We ran r2SCAN ΔSCF on r2SCAN+rVV10 geometries on a surface F atom (bonded to Al; 0.1 Å below the adsorbate-free surface's top heavy atom; F-Al 1.67 Å; one of 3 alike) beside intact adsorbed SiMe3Cl on AlN (0001) face with adsorbed fluorine (F/top-layer Al atomic ratio = 0.75) (1.00 nm⁻² coverage) (remark: its lab check passed, but had no case like this; the slab has an unscreened polarization field; the slab's own field lowers the top's lines by roughly 0.55 eV against the substrate's; at best metastable, as a reacted form is lower; a bond of the surface opens) and found that its F 1s core-level binding energy (CLBE, from the surface's pre-adsorption vacuum level, aligned to one measured peak) is 690.46 eV.